Calculated properties

* one Ru adatom on Ru(0001) with substitutional Bi at x = 0.25 in the first atomic layer: RPBE (remark: the same calculation in r2SCAN+rVV10 missed its lab check on metal adatoms; the clean slab's structure differs between functionals; the added element's arrangement is assumed) adsorption energy relative to the free atom (negative = bound) -4.426 eV
* the reaction (CH3)3CNH2* → CH3C(CH2)(CH3)NH2* + H* on W(110): rev-vdW-DF2 r(C···H) of the scissile bond in the transition structure 1.50 Å, imaginary frequency of the transition state (magnitude, rigid slab) 1062 cm-1, q_Bader(ads) at the TS -0.31 e, zero-point energy correction to the forward activation energy -0.15 eV
* amorphous HfO2 with 6.7 OH per nm², reaction O-[C6H11]* + MoO2Cl2 → O-MoOCl2(O[C6H11])* at a full inhibitor layer of 3-hexyne (bound by hexyne + H* → C6H11*; 2.5 per nm²), 1.19 nm² cell: rev-vdW-DF2//r²SCAN+rVV10 (remark: not checked against measurements; one patch of a glass that a learned potential made) reaction energy from the separated reactants to the adsorbed products -1.05 eV
* noncrystalline SiO₂ surface with 4.1 OH per 100 Å², etch step (*O)3SiF + CHF3(g) → (*O)2SiF2 + *OCHF2 (CHF3 breaking the Si-O back bond), Si site with initial bond lengths Si-F 1.58 Å and Si-O 1.60, 1.61, 1.63 Å, breaking the 1.63 Å bond, 1.45 nm² cell: transition-state theory on HSE06-D3(BJ)//r²SCAN+rVV10 (remark: r2SCAN+rVV10 missed its lab check on barriers; one patch of a glass that a learned potential made; one site of one small amorphous model; the reference surface relaxed to a lower form; the saddle may be that of another motion; the surface is metastable, as it has a lower form) decadic logarithm of the barrier-crossing frequency per vacant site in s⁻¹ from the gas at 1 Torr and 25 °C -36.1, decadic logarithm of the barrier-crossing frequency per vacant site in s⁻¹ from the gas at 1 Torr and 250 °C -20.0, decadic logarithm of the barrier-crossing frequency per vacant site in s⁻¹ from the gas at 1 Torr and 600 °C -11.1, log10 of the rate constant in s⁻¹ for passage from the adsorbed state through the TS at 25 °C -29.2, log10 of the rate constant in s⁻¹ for passage from the adsorbed state through the TS at 250 °C -11.6, log10 of the rate constant in s⁻¹ for passage from the adsorbed state through the TS at 600 °C -2.1
* Mo(C₆H₆)₂ adsorbed on the Si-terminated (112) surface of tetragonal MoSi₂ precovered with Si at 15.7 nm⁻², 1.65 nm² surface supercell: rev-vdW-DF2 (remark: the search may have missed a lower arrangement of the layer; the layer is metastable) q_Bader(ads) 0.33 e, ΔWF on adsorption -1.16 eV, highest harmonic vibrational frequency of the adsorbate 3094 cm-1
* OH adlayer on the Si-terminated NbSi₂(101̄2) surface, 1.53 nm² surface supercell: RPBE//rev-vdW-DF2 (remark: not checked against measurements; the surface itself rearranges) adlayer formation energy per adsorbate at 7.8/nm², with gaseous H₂O and H₂ as reference states -0.65 eV, adlayer formation energy per adsorbate at 9.8/nm², with gaseous H₂O and H₂ as reference states -0.67 eV, adlayer formation energy per adsorbate at 11.7/nm², with gaseous H₂O and H₂ as reference states -0.63 eV, adlayer formation energy per adsorbate at 13.7/nm², with gaseous H₂O and H₂ as reference states -0.59 eV
* free-standing (111) slab of monoclinic (P21/c) Hf₀.₅Zr₀.₅O₂ with 2 cation layers, alternating Hf/Zr atomic layers, clean surfaces: HSE06 on r²SCAN+rVV10 geometries (remark: this method missed its lab check; the k-mesh can miss a band edge) ionisation potential from the bulk valence band maximum averaged over the two faces 7.97 eV
* N-doped amorphous In-Ga-O (one N_O, In:Ga = 2:1), arithmetic mean of 6 sites, each with 2 In and 1 Ga adjacent to the defect anion, EF at the CB edge, μ set by ½N₂ and ½O₂: HSE06 (remark: a learned potential made the glass; not checked against measurements, and a related check on crystals missed; a single hole may be bound too weakly) ΔEf (charge 0) 4.66 eV
* the third transition state in the aqueous cleavage of the Si-O bond of SiF3-OSi(OH)2F (a cluster model of SiO2) by water, 3 further explicit waters, in pure water, associative path; at this point: H transfer: B3LYP-D4/C-PCM distance between the central Si and the leaving O 1.906 Å, imag. freq. (abs. value) 306 cm-1
* F-substituted monolayer MoS₂ with 2.9 S atoms per nm² replaced, reaction S(surface) + HF(g) + 1/2 H2(g) → F(surface) + H2S(g), surface unit cell of 1.40 nm²: RPBE//r²SCAN+rVV10 (remark: not checked against measurements) cumulative average reaction energy up to this coverage, starting from zero 1.86 eV, average ΔE of reaction over the coverage range from 1.4 per nm² to the present coverage 1.78 eV
* Yb-doped wurtzite GaN with Yb on 25% of cation sites, fully relaxed Ga₃₆Yb₁₂N₄₈ supercell, one special quasi-random structure: HSE06 (remark: this method missed its lab check; 4f levels left out) computed VBM–CBM gap (counting any defect levels) 3.12 eV
* the fcc Rh(111) / 3.6 Cl atoms per nm² / fcc Rh(111) junction, listed from the bottom up, close-packed rows parallel, the two leads aligned: RPBE (remark: the same calculation in r2SCAN missed its lab check; an idealized interface) W_sep at the weakest cut 1.78 J m⁻²